{"compound": "FeRh2", "space_group": "P-3m1, #164", "method": "r2SCAN", "volume [A^3/atom]": 13.4}
{"compound": "Na2CuAlP2", "space_group": "Ibam, #72", "method": "r2SCAN", "nearest-neighbour bond length d(Al–P) [Å]": 2.40, "nearest-neighbour bond length d(Cu–P) [Å]": 2.48, "nearest-neighbour bond length d(Na–P) [Å]": 2.88}
{"compound": "PtAu2Zn8", "space_group": "C2/m, #12", "method": "r2SCAN", "CIELAB lightness L*": 86, "color coordinate a*": 3, "b*": 5, "C*ab": 6}
{"compound": "Ba2GeTe4", "space_group": "Ama2, #40", "method": "r2SCAN+rVV10", "electron effective mass me* along the c direction [mₑ]": 0.29, "electron effective mass along a [mₑ]": 0.34, "electron effective mass me* along the b direction [mₑ]": 0.44}
{"compound": "Fr2NiCl5", "space_group": "P4/mmm, #123", "method": "r2SCAN+U+rVV10", "ΔE to next VB (same spin) [eV]": 0.00}
{"compound": "SrZrGeO5", "space_group": "C2/c, #15", "method": "r2SCAN", "energy separation ΔE to the next valence band [eV]": 0.09}
{"compound": "FeTaSe3", "space_group": "P21/m, #11", "method": "r2SCAN+rVV10", "principal component of the electric field gradient at the iron site [×10²¹ V/m²]": -7.81, "EFG asymmetry (Fe)": 0.22, "principal component of the electric field gradient at the tantalum site [×10²¹ V/m²]": -5.36, "EFG asymmetry (Ta)": 0.00, "abs(CQ) for Ta [MHz]": 411, "highest pure quadrupole resonance frequency of tantalum [MHz]": 88.0}
{"compound": "Sr2NpHfO6", "space_group": "C2/m, #12", "method": "r2SCAN+U", "principal component of the electric field gradient at the strontium site [×10²¹ V/m²]": -5.76, "EFG asymmetry (Sr)": 0.57, "abs(CQ) for Sr [MHz]": 42.5, "highest pure quadrupole resonance frequency of strontium [MHz]": 6.89, "principal component of the electric field gradient at the hafnium site [×10²¹ V/m²]": -5.15, "EFG asymmetry (Hf)": 0.05}